1. BaLaTe2 (R-3m), +2% biaxial strain in the (0001) plane: vdW-DF-cx cell volume per atom 37.4 Å3/atom